With r²SCAN+rVV10, we obtain for tin-119 Mössbauer spectra of Sn₂SbSe (P4mm, no. 99) an average isomer shift relative to CaSnO₃ or SnO₂ of 3.01 mm/s.